DFT results

crystal; symmetry; functional; lowest Γ-point phonon frequency excluding acoustic modes (imaginary reported as negative) [cm⁻¹]
Fe5Ni6Ge; Immm; SevenNet-l3i5 (machine-learned potential); 78.96
RuBiAs; P21/c; PBEsol; 54.55
NbMnRuIr; F-43m; SevenNet-l3i5 (machine-learned potential); 86.77
PdCu2Al; F-43m; PBEsol; 147.2